DFT results

- beta-Co: r2SCAN θ<sub>D</sub> from the mean sound velocity 520.5 K; vs expt.: Debye temperature 410 K (cubic)
- rocksalt InP: GFN1-xTB (tight binding) θ<sub>D</sub> from the mean sound velocity 354.0 K; vs expt.: InP (sphalerite, F-43m): Debye temperature 424 K (200 K, calorimetric, from heat capacity at the stated temperature)
- B<sub>4</sub>GaP<sub>5</sub> [Cm]: PET-OMat-S (machine-learned potential) θ<sub>D</sub> from the mean sound velocity 786.7 K
- CsCl-type LiPd: SevenNet-l3i5 (machine-learned potential) θ<sub>D</sub> from the mean sound velocity 236.4 K
- alpha-SSn: rev-vdW-DF2 θ<sub>D</sub> from the mean sound velocity 229.2 K; vs expt.: Debye temperature 300 K (orthorhombic layer, calorimetric, three-dimensional Debye fit over narrow temperature range)
- Al<sub>3</sub>As<sub>2</sub>Sb [I-4m2]: r2SCAN θ<sub>D</sub> from the mean sound velocity 362.4 K
- As<sub>3</sub>Ga<sub>2</sub>In<sub>4</sub>P<sub>3</sub> [Cm]: PET-OMat-S (machine-learned potential) θ<sub>D</sub> from the mean sound velocity 283.0 K
- bct Sn [I4/mmm]: PBE θ<sub>D</sub> from the mean sound velocity 130.7 K; vs expt.: Sn (phase not stated): Debye temperature 195 K (calorimetric, low temperature)
- 2H-CSi [P6<sub>3</sub>mc], hexagonal wurtzite as starting point: PBE+D3 θ<sub>D</sub> from the mean sound velocity 1164 K; vs expt.: CSi (3C, F-43m): Debye temperature 1200 K (quoted as acoustic-phonon Debye temperature, approximate)
- InAuSb2 [P-4m2]: PBEsol θ<sub>D</sub> from the mean sound velocity 99.61 K
- AlO<sub>4</sub>Ta [Pnc2]: PBEsol θ<sub>D</sub> from the mean sound velocity 541.5 K
- CuGaS<sub>2</sub> [P4/mmm]: PBE+D3(BJ) θ<sub>D</sub> from the mean sound velocity 411.6 K; vs expt.: CuGaS2 (I-42d): Debye temperature 356 K (limit T to 0 K)
- Cd<sub>3</sub>MgS<sub>3</sub>Se [R3m]: PBEsol θ<sub>D</sub> from the mean sound velocity 223.0 K
- GaIn<sub>2</sub>Sb<sub>3</sub> [Imm2]: PBEsol θ<sub>D</sub> from the mean sound velocity 211.4 K
- MoTiCN [Pm]: MACE-MPA-0 (machine-learned potential) θ<sub>D</sub> from the mean sound velocity 636.0 K
- WC-type CMo: r2SCAN θ<sub>D</sub> from the mean sound velocity 820.6 K; vs expt.: CMo (phase not stated): Debye temperature 620 K
- Al<sub>6</sub>NP<sub>5</sub> [C222]: SevenNet-0 (machine-learned potential) θ<sub>D</sub> from the mean sound velocity 482.3 K
- γ-AlTi: r2SCAN θ<sub>D</sub> from the mean sound velocity 588.9 K
- AsIn<sub>2</sub>Sb [Pmn2<sub>1</sub>]: PET-OMat-S (machine-learned potential) θ<sub>D</sub> from the mean sound velocity 209.4 K
- marcasite-type As<sub>2</sub>Ru [Pnnm]: RPBE θ<sub>D</sub> from the mean sound velocity 446.5 K
- C<sub>2</sub>NbTa [P4/mmm], fixed ZrTaC<sub>2</sub> cell: PBEsol θ<sub>D</sub> from the mean sound velocity 613.1 K
- Sc2GaAlO6 [P-6m2]: LDA θ<sub>D</sub> from the mean sound velocity 714.9 K
- BeHgS<sub>2</sub> [R3m]: PBE θ<sub>D</sub> from the mean sound velocity 268.7 K
- BiGaIn<sub>2</sub>O<sub>6</sub> [R3]: PBE θ<sub>D</sub> from the mean sound velocity 370.2 K